Formula; Space group; System; lab value; Theory; Remark; Result
orthorhombic GaAl2PAs2; Imm2, orthorhombic; (0 1 0) slab, 12.0 Å thick film; -; PBE+D3(BJ); -; EA 4.17 eV
cubic NbSeBr; F-43m, cubic; (0 0 1) slab, 15.5 Å thick film; -; PBEsol; -; "⟨dNN⟩ 2.575 Å; geometric slab thickness excluding atomic radii 13.33 Å; shortest interatomic distance d_min 2.444 Å"
monoclinic Sn4SSe2Te; Pm, monoclinic; 2D form, layer count 2; -; rev-vdW-DF2; -; "⟨dNN⟩ 2.765 Å; thickness between the outermost atoms 20.16 Å; mean spacing of neighbouring layers 11.62 Å"
orthorhombic IrSbS; Pmn2_1, orthorhombic; -; -; LDA; -; "aggregate shear-wave velocity VS 2.869 km s⁻¹; elastic Debye temperature θD 357.7 K"
beta-carborundum; -; substitutional N impurity at the C site, 1 out of 16; -; MACE-MPA-0+D3(BJ) (machine-learned potential); -; substitution energy E_sub -1.27 eV
rhombohedral ordered Ga0.2Al0.8Sb; R3m, rhombohedral; (11-20) slab, 8.7 Å thick film; -; PBEsol; -; valence band maximum below the vacuum level 4.82 eV
monoclinic In5GaTe3Se3; Cm, monoclinic; 2D form, 1 layer thick; -; PBEsol+D3; -; EA 4.18 eV
rhombohedral Zr3NbC4; R-3m, rhombohedral; neutral Zr antisite on the Nb site, 32-atom supercell; -; PBE; -; DOS within ~0.4 eV of EF 0.224 states/eV per atom
α-PbO2-type stannic oxide; -; (0 0 1) slab, 10.5 Å thick film; -; r2SCAN; -; "⟨dNN⟩ 2.021 Å; geometric slab thickness excluding atomic radii 9.725 Å; shortest interatomic distance d_min 1.973 Å"
monoclinic Co5Ni; P2/m, monoclinic; (0 0 1) slab, 18.0 Å thick film; -; LDA; -; WF 5.17 eV
dhcp aluminium; P6_3/mmc, hexagonal; (10-10) slab, 9.9 Å thick film; Al (phase not stated): work function 4.28 eV (polycrystal or average over low-index faces); PBE; -; WF 4.08 eV
monoclinic Ga3AlB2P6; Cm, monoclinic; -; -; r2SCAN; -; effective mass of electrons 0.37 m₀
rhombohedral ordered Sc0.8In0.2N; R-3m, rhombohedral; neutral F interstitial, 30-atom supercell; -; PBEsol; -; "theoretical largest energy gap near the Fermi level 0.764 eV; theoretical HOMO-LUMO gap 0.000 eV"
FePd; R-3m; (10-10) surface, 6.2 Å film; -; PBEsol; -; net spin moment 1.65 μB per atom
Fe3CoNi2; Pmmm; (110) surface, 6.2 Å film; -; PBE; -; "⟨dNN⟩ 2.486 Å; geometric slab thickness excluding atomic radii 4.069 Å; shortest interatomic distance d_min 2.479 Å"
rhombohedral thallium bismuth ditelluride (TlBiTe2); R-3m, rhombohedral; (11-20) slab, 11.2 Å thick film; -; PBE; -; theoretical band gap 0.00 eV
trigonal In3PSb2; P3m1, trigonal; substitutional Te impurity at the Sb site (site 1 of 2), 1 out of 8; -; r2SCAN+D4+SOC; -; DOS within ~0.4 eV of EF 0.123 states/eV per atom
tetragonal LaSiGeTaO8; I-4m2, tetragonal; -; -; rSCAN; -; theoretical minimum direct band gap 3.802 eV
trigonal Ge2Si; P3m1, trigonal; neutral Si monovacancy (site 1 of 2), 24-atom supercell, Ge-rich conditions; -; LDA; doubtful: it includes the strain energy of another functional's geometry; E_f 2.57 eV
zinc-blende cadmium(II) telluride; -; (1 1 0) slab, 4.5 Å thick film; -; SevenNet-l3i5 (machine-learned potential); -; surface energy γ 0.14 J/m²
CuPt-ordered GaAs0.5Sb0.5; R3m, rhombohedral; neutral Sb antisite on the As site, vs. pure elements, 28 atoms/cell; -; SevenNet-l3i5 (machine-learned potential); -; E_f 0.40 eV
vacancy-ordered double perovskite rubidium hexachlorotellurate(IV); -; (1 1 1) slab, 12.2 Å thick film; -; PBE; -; valence band maximum below the vacuum level 6.25 eV
rhombohedral Zn3S2Te; R3, rhombohedral; -; -; HSE06@PBE; -; theoretical band gap 2.02 eV
trigonal SnGe2SeTe2; P3m1, trigonal; (0 1 0) slab, 8.5 Å thick film; -; vdW-DF; -; valence band maximum below the vacuum level 4.78 eV